Computed values

Formula & Space group & Functional & Result \\
\hline
orthorhombic Sc3HfH8 (scandium hafnium hydride) & Cmmm, orthorhombic & DFT-r2SCAN & V/N 8.9 Å³/atom \\
triclinic BiAlSe2F4 & P1, triclinic & r2SCAN+rVV10 & V/N 18.2 Å³/atom \\
orthorhombic Ti3Mn2CuO (titanium manganese copper oxide) & Imm2, orthorhombic & DFT-r2SCAN & formation energy per atom -0.92 eV atom⁻¹ \\
tetragonal FeNiSi4 (iron nickel silicide) & P4/mmm, tetragonal & DFT-r2SCAN & B0 187 GPa \\
monoclinic CuFe2GeC2O4F12 & C2/c, monoclinic & r2SCAN+U+rVV10 & stabilisation energy of non-collinear magnetic order with respect to the lowest-energy collinear order 4.5 meV per magnetic atom; energy lowering due to spin noncollinearity with the structure frozen 4.1 meV per magnetic atom; energy lowering from the most stable planar or collinear to a non-coplanar spin structure 0.0 meV per magnetic atom; energy gain ΔE of the lowest spin order identified, collinear or noncollinear, vs. the candidate's own order 4.5 meV per magnetic atom; EFM − E_min (minimum over collinear and non-collinear orders) 68 meV per magnetic atom \\
rhombohedral Cs4Rb4AuTl6In5 & R-3, rhombohedral & r2SCAN+rVV10 & formation energy per atom -0.26 eV atom⁻¹ \\
tetragonal HfTi2O6 (hafnium titanium oxide) & P4_2/mnm, tetragonal & DFT-r2SCAN & net magnetic moment μ 0.00 Bohr magnetons per atom \\
monoclinic CoRuO2(BO3) & P2_1, monoclinic & r2SCAN+U & formation energy per atom -1.66 eV atom⁻¹ \\